Computed values

crystal  case  method  remark  result
slab model of the monoclinic HfO$_{2}$ (001) surface (P21/c, free-standing, 8 cation layers)  relaxed in-plane lattice parameters, as-cut surface areas, clean surfaces  HSE06 on r2SCAN+rVV10 geometries  this method missed its lab check; the k-mesh can miss a band edge  ionisation energy (from the bulk band edge, mean of both faces) 8.66 eV
a free-standing (111) film of 5 cation layers cut from cubic (Fm-3m) ZrO2  in-plane lattice relaxed, with areas as cut, bare, held to its symmetry  r2SCAN+rVV10  the same calculation in HSE06 missed its lab check; keeps its phase only while its symmetry is held; the k-mesh can miss a band edge  ionisation energy (from the bulk band edge, mean of both faces) 7.25 eV
a free-standing (11-20) film of 10 cation layers cut from wurtzite (P63mc) ZnO  with 1 × (O replaced by 2 F) on each face per 29 Å² cell  r2SCAN+rVV10  not checked against measurements; the k-mesh can miss a band edge  ionisation energy (mean of both faces) 6.62 eV; electron affinity (mean of both faces) 5.11 eV; calculated band gap (counting any surface states) 1.5 eV
a free-standing (100) film of 7 cation layers cut from antipolar orthorhombic (Pbca) Hf0.5Zr0.5O2  indexed on a 10.0 × 5.2 × 5.1 Å cell, Hf and Zr in alternate planes, bare  r2SCAN+rVV10  not checked against measurements; the k-mesh can miss a band edge  ionisation energy (face with the higher vacuum level) 7.45 eV; ionisation energy (face with the lower vacuum level) 7.32 eV; electron affinity (face with the higher vacuum level) 3.51 eV; electron affinity (face with the lower vacuum level) 3.37 eV; calculated band gap (counting any surface states) 4.0 eV